Calculated properties

When rhombohedral ReU3Cs2O12 (space group R-3m, #166) is calculated with r²SCAN+U, the electron effective mass is 6.70 m_0. We ran DFT-r2SCAN on monoclinic Tl2KF8 (space group C2/m, #12) and found that its absolute difference between majority- and minority-spin VBM energies is 0.04 eV and its opposite-spin CBM relative to the overall CBM is 1.50 eV. When AgFeO3 (space group R-3) is calculated with r²SCAN+U, the mean atoms-in-molecules (AIM) basin volume for Ag is 13.5 Å3, the mean atoms-in-molecules (AIM) basin volume for Fe is 7.4 Å3 and the mean atoms-in-molecules (AIM) basin volume for O is 11.9 Å3. When monoclinic HgMgNaF5 (space group C2/c, #15) is calculated with DFT-HSE06, the theoretical Eg^dir is 4.58 eV, the theoretical band gap with SOC is 4.39 eV and the theoretical lowest direct bandgap including spin-orbit interaction is 4.41 eV. We ran r²SCAN+rVV10 on monoclinic BiLa4As2Te (space group P2/m, #10) and found that its density of states at the Fermi level with spin-orbit coupling is 0.31 per eV per atom. We ran r²SCAN+rVV10 on orthorhombic Si2Te (space group Cmcm, #63) and found that its ε″ (interband, 3 eV) is 7.3 and its ε″ (interband, 5 eV) is 13. When Sc4In3Si (space group Pmm2) is calculated with DFT-r2SCAN, the intensity reflection coefficient at 450 nm is 43 %, the intensity reflection coefficient at 550 nm is 46 %, the intensity reflection coefficient at 633 nm is 44 % and the intensity reflection coefficient at 650 nm is 43 %. We ran r²SCAN+rVV10 on Sn5Sb4Se (space group I4/mmm) and found that its CIELAB lightness L* is 91, its a* coordinate in CIELAB color space is 0.00, its yellowness (b*) is 0.00 and its CIELAB chroma C* is 0.00.